Calculations on Zr substituting for Y (next to 3 As and 3 Te) in Y3AsTe2 [P-3m1] (1 in 12) with DFT-r2SCAN yield a substitution energy E_sub of 1.64 eV.
Calculations on Sb substituting for P (Sb_P) (site 2 of 2) in Cu3P2O8 [R3] (1 in 4) with DFT-HSE06 (remark: not the ground state) yield a computed energy of the lowest unoccupied state relative to the highest occupied state of 2.914 eV, a total spin moment per cell of 6 μB and a highest spin moment of any atom of 0.768 μB.
With DFT-r2SCAN, we obtain for a neutral O interstitial defect (O_i) in ScHf6N8 [Fm-3m] (30-atom cell) a largest host-atom relaxation distance of 0.194 Å.
With r²SCAN+D3(BJ)-ATM, we obtain for RbNbAsO5Cl(100) [P4/nmm] (13.4 Å film) an EA of 4.21 eV.
With DFT-PBEsol, we obtain for a neutral vacant Ca site (Va_Ca) in Sr2CaAg2 [P4/mbm] (30-atom cell, from the pure elements) an E_f of 0.98 eV.
With DFT-PBEsol, we obtain for a neutral Ru vacancy in Ti2RuRh [Fm-3m] (32-atom cell) a DOS within ~0.4 eV of EF of 0.918 states/eV per atom.
With r²SCAN+D3(BJ)-ATM, we obtain for Te2As2S [P-1] a formation energy from the elements of -0.03 eV per atom.
With DFT-r2SCAN, we obtain for Zr2Ti4VN7 [Imm2] a cell length a of 3.066 Å, a unit-cell parameter b of 4.342 Å and a c-axis length of 21.41 Å.
With MS1, we obtain for the (100) surface of TaPd [P4/nmm] (6.6 Å film) a work function Φ of 3.96 eV.
With DFT-HSE06, we obtain for a neutral Sr interstitial in Sr2LaNbN4 [Pmn21] (32-atom cell) a computed largest eigenvalue gap in the neighborhood of the Fermi level of 1.844 eV, a computed energy of the lowest unoccupied state relative to the highest occupied state of 0.149 eV, a total spin moment per cell of 2 μB and a highest spin moment of any atom of 0.042 μB.
With DFT-r2SCAN, we obtain for Hf substituting for vanadium (Hf_V) in NaAgV2O4F4 [P2/c] (1 in 8) a total spin moment per cell of 1 μB and a highest spin moment of any atom of 0.274 μB.
With BEEF-vdW, we obtain for Cd substituting for Cu (Cd_Cu) in MnCo2CuN [P2/m] (1 in 6) (remark: doubtful: it includes the strain energy of another functional's geometry) a substitution energy E_sub of 0.11 eV.
Calculations on AgInSn [F-43m] with DFT-r2SCAN yield a volume per atom of 24.7 Å³/atom.
With PET-OMat-S (machine-learned potential), we obtain for Rb3TaS2Se2 [Fmm2] a formation energy from the elements of -1.20 eV per atom.
With HSE12s, we obtain for ordered Mg2In2.5Ga0.5(110) [P4/mmm] (9.1 Å film) a work function Φ of 4.03 eV.
Calculations on Al substituting for Si (Al_Si) in SiSTe [P-1] (1 in 12) with vdW-DF-cx (remark: doubtful) yield a total spin moment per cell of 0.246 μB and a highest spin moment of any atom of 0.073 μB.